{"formula": "hexagonal rhenium", "sg": "P63/mmc, No. 194", "case": "stretched along [2-1-10], otherwise unconstrained", "xc": "r2SCAN", "remark": "in r2SCAN the structure is unstable, or nearly so, even before it's strained", "transverse strain (perpendicular to the load and to [0001], at 1% tensile strain) [%]": -0.4, "transverse strain (perpendicular to the load and to [0001], at 2.5% tensile strain) [%]": -1.0, "transverse strain (perpendicular to the load and to [0001], at 5% tensile strain) [%]": -1.9, "transverse strain (perpendicular to the load and to [0001], at 7.5% tensile strain) [%]": -2.9}
{"formula": "otherwise clean 2×1-reconstructed Si(001) under an in-plane strain of −3.0%", "case": "reaction SiH2Cl* → SiH2* + Cl* (decomposition of an adsorbed fragment; the group's Cl moves to a surface Si atom that is three or more bonds from its site, and its Si atom bonds to a surface Si atom that is two bonds from its site) at the two atoms of one dimer (Si-SiH2Cl and Si-Cl), 2.22 nm² slab cell", "xc": "transition-state theory on rev-vdW-DF2//r2SCAN+rVV10", "remark": "r2SCAN+rVV10 missed its lab check on barriers; a state with two lone dangling bonds may have a lower, spin-polarized form; the reference surface relaxed to a lower form", "log10 of the rate constant of crossing the barrier in s⁻¹ (400 °C)": 8.9, "log10 of the rate constant of crossing the barrier in s⁻¹ (600 °C)": 9.5}